When the reaction cyclo[CH2CHCHCHCHCH]* → C6H6* + H* on Si-terminated C49-TiSi2(021) (axes a < c < b) is calculated with harmonic transition-state theory on RPBE//rev-vdW-DF2 (remark: the surface itself rearranges), the log10 of the forward rate constant in s⁻¹ (200 °C) is 12.5, the log10 of the forward rate constant in s⁻¹ (300 °C) is 12.9 and the log10 of the forward rate constant in s⁻¹ (400 °C) is 13.1.
We ran harmonic transition-state theory on optB88-vdW//rev-vdW-DF2 on the reaction AlH3Cl* + Cu* → AlH2Cl* + CuH* on Cu(111) (remark: the same calculation in rev-vdW-DF2 missed its lab check on barriers; the saddle is only one stage's, and another may be higher; DFT didn't follow the whole path) and found that its log10 of the forward rate constant in s⁻¹ (200 °C, per site at unit coverages) is 10.9, its log10 of the forward rate constant in s⁻¹ (300 °C, per site at unit coverages) is 11.3, its log10 of the forward rate constant in s⁻¹ (400 °C, per site at unit coverages) is 11.7 and its log10 of the backward rate constant in s⁻¹ (300 °C, per site at unit coverages) is 12.7.
We ran harmonic transition-state theory on rev-vdW-DF2 on the reaction Al(CH3)3* → Al(CH3)2* + CH3* on Al/Ni-terminated NiAl(110) precovered with 5.3 CH3 per nm² (surface cell area 0.94 nm²) (remark: this method missed its lab check on clean surfaces' barriers; the saddle has no imaginary mode on a rigid slab; may be too fast, as any rise to the separated fragments isn't counted) and found that its log10 of the forward rate constant in s⁻¹ (200 °C) is 10.6, its log10 of the forward rate constant in s⁻¹ (300 °C) is 10.9, its log10 of the forward rate constant in s⁻¹ (400 °C) is 11.1 and its log10 of the reaction probability per collision from the gas (300 °C, if the layer doesn't block it) is -0.2.
When the surface reaction Mo(OH)Cl4_ads → MoCl4_ads + OH_ads over Mo(110) is calculated with harmonic transition-state theory on rev-vdW-DF2 (remark: this method missed its lab check on barriers), the log10 of the forward rate constant in s⁻¹ (200 °C) is 10.2, the log10 of the forward rate constant in s⁻¹ (300 °C) is 10.7, the log10 of the forward rate constant in s⁻¹ (400 °C) is 11.1 and the log10 of the backward rate constant in s⁻¹ (300 °C, per site at unit coverages) is 1.4.
When oxygen transfer to the surface (MoOCl4* → MoCl4* + O*) on tetragonal MoSi2(112) with Si termination and an initial O adatom density of 12.1 nm⁻² (surface cell area 1.24 nm²) is calculated with harmonic transition-state theory on optB88-vdW//rev-vdW-DF2 (remark: the same calculation in rev-vdW-DF2 missed its lab check on clean surfaces' barriers; the surface itself rearranges; an adsorbed state may be short-lived; it may split as it lands; the layer has a lower arrangement that the search missed; the barrier may be too high, as the path starts above the reactants' lowest state; may include a further rebuilding of the surface; may be too fast, as any rise to the separated fragments isn't counted), the log10 of the forward rate constant in s⁻¹ (200 °C) is -14.9, the log10 of the forward rate constant in s⁻¹ (300 °C) is -9.9 and the log10 of the forward rate constant in s⁻¹ (400 °C) is -6.3.
When the reaction SiCl2CH3(a) → SiClCH3(a) + Cl(a) on IrSi(011), Si termination, b < a < c axis convention is calculated with harmonic transition-state theory on rev-vdW-DF2 (remark: this method missed its lab check on barriers), the log10 of the forward rate constant in s⁻¹ (200 °C) is 12.4, the log10 of the forward rate constant in s⁻¹ (300 °C) is 12.4, the log10 of the forward rate constant in s⁻¹ (400 °C) is 12.4 and the log10 of the backward rate constant in s⁻¹ (300 °C, per site at unit coverages) is 7.3.
When the reaction Al(CH2CHCH2)(N(CH3)2)2* → Al(N(CH3)2)2* + CH2CHCH2* on Al/Ir-terminated IrAl(110) is calculated with harmonic transition-state theory on optB88-vdW//rev-vdW-DF2 (remark: the same calculation in rev-vdW-DF2 missed its lab check on barriers), the log10 of the forward rate constant in s⁻¹ (200 °C) is 5.0, the log10 of the forward rate constant in s⁻¹ (300 °C) is 6.5, the log10 of the forward rate constant in s⁻¹ (400 °C) is 7.6, the log10 of the backward rate constant in s⁻¹ (300 °C, per site at unit coverages) is 1.7 and the log10 of the reaction probability per collision from the gas (300 °C) is 0.0.
We ran harmonic transition-state theory on optB88-vdW//rev-vdW-DF2 on the reaction RhCl(CO)2* + AlH2* → Rh(CO)2* + AlH2Cl* on Al/Rh-terminated RhAl(110) (remark: the same calculation in rev-vdW-DF2 missed its lab check on barriers; the saddle is only one stage's, and another may be higher; DFT didn't follow the whole path; the saddle is mainly another motion than the bond's breaking) and found that its log10 of the forward rate constant in s⁻¹ (200 °C, per site at unit coverages) is 10.2, its log10 of the forward rate constant in s⁻¹ (300 °C, per site at unit coverages) is 10.7, its log10 of the forward rate constant in s⁻¹ (400 °C, per site at unit coverages) is 11.1 and its log10 of the backward rate constant in s⁻¹ (300 °C, per site at unit coverages) is -1.4.
When CH2CHCHCH2O* + O* → CH2CHCHCHO* + OH* on Ru(0001) is calculated with harmonic transition-state theory on r²SCAN+rVV10//rev-vdW-DF2 (remark: the same calculation in rev-vdW-DF2 missed its lab check on barriers), the log10 of the forward rate constant in s⁻¹ (200 °C, per site at unit coverages) is -3.6, the log10 of the forward rate constant in s⁻¹ (300 °C, per site at unit coverages) is -0.7, the log10 of the forward rate constant in s⁻¹ (400 °C, per site at unit coverages) is 1.4 and the log10 of the backward rate constant in s⁻¹ (300 °C, per site at unit coverages) is 0.1.
We ran harmonic transition-state theory on r²SCAN+rVV10//rev-vdW-DF2 on the reaction Al(CH3CH(CH2)CH3)3F* + TiF3* → Al(CH3CH(CH2)CH3)2F* + Ti(CH3CH(CH2)CH3)F3* on Al-terminated γ-TiAl(110) (remark: the same calculation in rev-vdW-DF2 missed its lab check on barriers; the energy of spin polarization is rev-vdW-DF2's; the slab's lower magnetic state isn't used) and found that its log10 of the forward rate constant in s⁻¹ (200 °C, per site at unit coverages) is 9.4, its log10 of the forward rate constant in s⁻¹ (300 °C, per site at unit coverages) is 9.9 and its log10 of the forward rate constant in s⁻¹ (400 °C, per site at unit coverages) is 10.3.
When the reaction Al(CH2CHCH2)(CH3)* → Al(CH3)* + CH2CHCH2* on Al/Co-terminated CoAl(110) is calculated with harmonic transition-state theory on optB88-vdW//rev-vdW-DF2 (remark: the same calculation in rev-vdW-DF2 missed its lab check on barriers), the log10 of the forward rate constant in s⁻¹ (200 °C) is 11.5, the log10 of the forward rate constant in s⁻¹ (300 °C) is 11.8, the log10 of the forward rate constant in s⁻¹ (400 °C) is 12.0 and the log10 of the backward rate constant in s⁻¹ (300 °C, per site at unit coverages) is 8.8.
We ran harmonic transition-state theory on RPBE//rev-vdW-DF2 on the reaction PtCl2(CO)2* + Si* → PtCl(CO)2* + SiCl* on Si-terminated PtSi(011) (axes b < a < c) (remark: a pose with a barely broken bond is lower; the saddle has no imaginary mode on a rigid slab) and found that its log10 of the forward rate constant in s⁻¹ (200 °C, per site at unit coverages) is 7.6, its log10 of the forward rate constant in s⁻¹ (300 °C, per site at unit coverages) is 8.1 and its log10 of the forward rate constant in s⁻¹ (400 °C, per site at unit coverages) is 8.5.
When the dissociation of adsorbed SiCl3 into adsorbed SiCl2 and Cl on Ir(111) is calculated with harmonic transition-state theory on r²SCAN+rVV10//rev-vdW-DF2 (remark: the same calculation in rev-vdW-DF2 missed its lab check on barriers), the log10 of the forward rate constant in s⁻¹ (200 °C) is 9.0, the log10 of the forward rate constant in s⁻¹ (300 °C) is 9.6, the log10 of the forward rate constant in s⁻¹ (400 °C) is 10.0 and the log10 of the backward rate constant in s⁻¹ (300 °C, per site at unit coverages) is 4.3.
When dissociation of adsorbed C2H5 into C2H4* and H* on Si-terminated t-WSi2(112) (tetragonal) is calculated with harmonic transition-state theory on rev-vdW-DF2 (remark: this method missed its lab check on barriers), the log10 of the forward rate constant in s⁻¹ (200 °C) is -5.4, the log10 of the forward rate constant in s⁻¹ (300 °C) is -2.2, the log10 of the forward rate constant in s⁻¹ (400 °C) is 0.1 and the log10 of the backward rate constant in s⁻¹ (300 °C, per site at unit coverages) is 0.0.
When SiCl2I2* ⟶ SiCl2I* + I* at the Si-terminated (011) facet of RhSi (MnP structure type, lattice constants b < a < c) is calculated with harmonic transition-state theory on rev-vdW-DF2 (remark: this method missed its lab check on barriers), the log10 of the forward rate constant in s⁻¹ (200 °C) is 11.2, the log10 of the forward rate constant in s⁻¹ (300 °C) is 11.5, the log10 of the forward rate constant in s⁻¹ (400 °C) is 11.6, the log10 of the backward rate constant in s⁻¹ (300 °C, per site at unit coverages) is -1.3 and the log10 of the reaction probability per collision from the gas (300 °C) is 0.0.
We ran harmonic transition-state theory on RPBE//rev-vdW-DF2 on the reaction CH3NCH2* → CH3NCH* + H* on Rh(111) and found that its log10 of the forward rate constant in s⁻¹ (200 °C) is 9.6, its log10 of the forward rate constant in s⁻¹ (300 °C) is 10.2, its log10 of the forward rate constant in s⁻¹ (400 °C) is 10.7, its log10 of the backward rate constant in s⁻¹ (300 °C, per site at unit coverages) is 6.8 and its log10 of the reaction probability per collision from the gas (300 °C) is -2.5.
We ran harmonic transition-state theory on RPBE//rev-vdW-DF2 on the reaction CO2* → CO* + O* on W(110) and found that its log10 of the forward rate constant in s⁻¹ (200 °C) is 11.8, its log10 of the forward rate constant in s⁻¹ (300 °C) is 12.1, its log10 of the forward rate constant in s⁻¹ (400 °C) is 12.3, its log10 of the backward rate constant in s⁻¹ (300 °C, per site at unit coverages) is -2.4 and its log10 of the reaction probability per collision from the gas (300 °C) is 0.0.
We ran harmonic transition-state theory on optB88-vdW//rev-vdW-DF2 on dissociation of adsorbed Al(CH3)Cl2 into Al(CH3)Cl* and Cl* on Al-terminated Al3Ti(110) (remark: the same calculation in rev-vdW-DF2 missed its lab check on barriers) and found that its log10 of the forward rate constant in s⁻¹ (200 °C) is 10.3, its log10 of the forward rate constant in s⁻¹ (300 °C) is 10.7, its log10 of the forward rate constant in s⁻¹ (400 °C) is 11.1, its log10 of the backward rate constant in s⁻¹ (300 °C, per site at unit coverages) is 12.4 and its log10 of the reaction probability per collision from the gas (300 °C) is 0.0.
When dissociation of adsorbed SiH3CH3 into SiH2CH3* and H* on Si-terminated Mo3Si(110) is calculated with harmonic transition-state theory on optB88-vdW//rev-vdW-DF2 (remark: the same calculation in rev-vdW-DF2 missed its lab check on barriers), the log10 of the forward rate constant in s⁻¹ (200 °C) is 9.3, the log10 of the forward rate constant in s⁻¹ (300 °C) is 10.0, the log10 of the forward rate constant in s⁻¹ (400 °C) is 10.4, the log10 of the backward rate constant in s⁻¹ (300 °C, per site at unit coverages) is 10.9 and the log10 of the reaction probability per collision from the gas (300 °C) is 0.0.
We ran harmonic transition-state theory on rev-vdW-DF2 on the dissociation of adsorbed CHNH into adsorbed HCN and H on Ni(111) (remark: this method missed its lab check on barriers) and found that its log10 of the forward rate constant in s⁻¹ (200 °C) is 3.0, its log10 of the forward rate constant in s⁻¹ (300 °C) is 4.9, its log10 of the forward rate constant in s⁻¹ (400 °C) is 6.2 and its log10 of the backward rate constant in s⁻¹ (300 °C, per site at unit coverages) is 1.5.
When dissociation of adsorbed Al(C2H5)3Br into Al(C2H5)3* and Br* on Al-terminated Al3Ta(110) is calculated with harmonic transition-state theory on RPBE//rev-vdW-DF2 (remark: the barrier may be too low, as DFT didn't follow the whole path), the log10 of the forward rate constant in s⁻¹ (200 °C) is 8.8, the log10 of the forward rate constant in s⁻¹ (300 °C) is 9.5, the log10 of the forward rate constant in s⁻¹ (400 °C) is 10.1 and the log10 of the backward rate constant in s⁻¹ (300 °C, per site at unit coverages) is 10.5.
We ran harmonic transition-state theory on rev-vdW-DF2 on the reaction Ru(EtCp)* + H* → Ru* + EtCpH* on Al-terminated RuAl(100) (EtCpH: 1-ethylcyclopentadiene) (remark: this method missed its lab check on barriers; the saddle is only one stage's, and another may be higher; a much lower path may exist; DFT didn't follow the whole path) and found that its log10 of the forward rate constant in s⁻¹ (200 °C, per site at unit coverages) is -13.5, its log10 of the forward rate constant in s⁻¹ (300 °C, per site at unit coverages) is -8.8, its log10 of the forward rate constant in s⁻¹ (400 °C, per site at unit coverages) is -5.5 and its log10 of the backward rate constant in s⁻¹ (300 °C, per site at unit coverages) is 6.3.
We ran harmonic transition-state theory on RPBE//rev-vdW-DF2 on CNH(a) → NH(a) + C(a) on the cobalt (0001) surface and found that its log10 of the forward rate constant in s⁻¹ (200 °C) is -4.9, its log10 of the forward rate constant in s⁻¹ (300 °C) is -2.0, its log10 of the forward rate constant in s⁻¹ (400 °C) is 0.0 and its log10 of the backward rate constant in s⁻¹ (300 °C, per site at unit coverages) is 1.2.
When the reaction Mo(NH3)Br* → Mo(NH3)* + Br* on Mo/N-terminated β-Mo2N(001) is calculated with harmonic transition-state theory on RPBE//rev-vdW-DF2, the log10 of the forward rate constant in s⁻¹ (200 °C) is 10.9, the log10 of the forward rate constant in s⁻¹ (300 °C) is 11.2, the log10 of the forward rate constant in s⁻¹ (400 °C) is 11.4 and the log10 of the backward rate constant in s⁻¹ (300 °C, per site at unit coverages) is 12.0.